First-principles data

At the rVV10 level, Zr4Ag3Pd5Sn4 (P-43m) (remark: doubtful: it includes the strain energy of another functional's geometry) shows an alloy formation enthalpy from the Fm$\bar{3}$m parent compounds ZrPd$_{2}$Sn and ZrAg$_{2}$Sn of -24.07 meV atom⁻¹.
According to GGA-PBEsol, SnPdAgZr (F$\bar{4}$3m) (remark: doubtful) has an alloy formation enthalpy from the Fm$\bar{3}$m parent compounds ZrPd$_{2}$Sn and ZrAg$_{2}$Sn of -26.62 meV atom⁻¹.